{"compound": "HfNi2B2", "space_group": "#139", "method": "PET-OMat-S (machine-learned potential)", "bulk modulus B [GPa]": 236}
{"compound": "Y3LuW4N12", "space_group": "#5", "method": "SevenNet-l3i5 (machine-learned potential)", "ΔHf [eV/atom]": -1.1}
{"compound": "monoclinic V6C5", "space_group": "C2/m", "system": "neutral C vacancy (site 3 of 3), 33-atom cell, C-rich", "method": "TM", "remark": "doubtful: it includes the strain energy of another functional's geometry", "defect formation energy [eV]": 1.4}
{"compound": "(11-20) HfTa3C2As2 surface", "space_group": "#156", "system": "thickness t = 6.6 Å", "method": "HSE06", "calculated band gap Eg [eV]": 0.0}